DFT results

Ta3Ni (Pm-3n); DFT-PBEsol; frequency of the lowest Γ-point optical mode (negative values denote imaginary frequencies): 90.81 cm-1
CaLiPb (I4/mmm); DFT-r2SCAN; frequency of the lowest Γ-point optical mode (negative values denote imaginary frequencies): 37.78 cm-1
ordered Zr$_{0.5}$Ti$_{0.5}$Ge (P2/m); DFT-HSE06; electronic DOS in a window of about ±0.2 eV centered on the Fermi energy: 0.264 states/eV per atom; mean carrier speed at the Fermi energy: 4.857 10⁵ m/s
Pt3IrSi2 (P-4m2); DFT-PBEsol; electronic DOS in a window of about ±0.2 eV centered on the Fermi energy: 0.149 states/eV per atom; Hill shear modulus: 95.44 GPa; modulus of elasticity (Hill average): 253.6 GPa; Drude plasma energy ħω_p averaged over directions: 6.005 eV; intraband plasma energy for polarisation parallel to the basal plane: 6.060 eV; unscreened plasma frequency along c: 5.893 eV
LaPd2Au4 (I4/mmm); DFT-PBEsol (remark: without LO-TO splitting); highest-frequency Γ mode without LO–TO splitting: 221 cm-1
RbAsCl$_{3}$F (P1); SevenNet-l3i5 (machine-learned potential) (remark: doubtful: it relaxed to a cell whose proportions differ from the given one's by over 8%); Hill shear modulus: 3.05 GPa; modulus of elasticity (Hill average): 8.18 GPa; isotropic Poisson ratio (VRH): 0.340; speed of sound (longitudinal, polycrystalline): 2.240 km/s; v$_{t}$ (polycrystal): 1.102 km/s; Debye characteristic temperature from elastic data: 116.7 K
CsCuSe (Cmcm), uniaxially strained by +2.4% along [100], zero transverse strain; MACE-MPA-0+D3(BJ) (machine-learned potential); frequency of the lowest Γ-point optical mode (negative values denote imaginary frequencies): 19.18 cm-1
AlZrSiN (P63mc), on the lattice of AlTiSiN; DFT (LDA) (remark: doubtful: the average over energy may be far from the value at the Fermi level itself, and can even change the other way); electronic DOS in a window of about ±0.2 eV centered on the Fermi energy: 0.526 states/eV per atom